First-principles data

[B1WC] Sc2TaNbO8 [Immm] (remark: doubtful: it includes the strain energy of another functional's geometry): mixing enthalpy with respect to Cmmm ScTaO4 and Cmmm ScNbO4 = 0.161 meV per atom